First-principles data

WCoP (tungsten cobalt phosphide) (Pnma, orthorhombic), geometry optimized at the r²SCAN level, axis convention b < a < c by LAK + Boltzmann transport with a constant mean free path (remark: the same calculation in r2SCAN missed its lab check; the mean Hall coefficient's sign depends on the scattering that is assumed; so anisotropic that a polycrystal's value can lie far from the mean) -> low-field Hall coefficient R0 for H ∥ a at T = 295 K 1.57 ×10⁻¹⁰ m³/C, ordinary Hall coefficient R0 at 295 K in a weak field parallel to b (negative for electron-like carriers) -6.49 ×10⁻¹⁰ m³/C, ordinary weak-field Hall coefficient at 295 K with the field along the c axis (negative for electron-like carriers) -1.05 ×10⁻¹⁰ m³/C, direction-averaged ordinary low-field Hall coefficient RH at 295 K (negative for electrons) -1.99 ×10⁻¹⁰ m³/C
Mo3Re2C (P4132), r2SCAN structure by r2SCAN + Boltzmann transport with a constant mean free path (remark: this method missed its lab check; the bands' parts of the mean Hall coefficient nearly cancel, so unequal scattering could change even its sign) -> initial slope dρ_H/dB of the ordinary Hall resistivity at 295 K (negative if electron-like) -0.666 ×10⁻¹⁰ m³/C